Within HSE, tetragonal Cd$_4$TeSe$_2$S [I$\bar{4}$2m, #121] is found to have a calculated band gap of 1.56 eV.